C-type Dy<sub>2</sub>O<sub>3</sub>, Na-for-Dy substitution, Wyckoff 8a site, 6-fold coordinated by O, mean neighbour distance 2.28 Å
functional: r²SCAN
net atomic charge of Na from Bader analysis, defect charge state 0: 0.87 e
net atomic charge of Na from Bader analysis, defect charge state -2: 0.88 e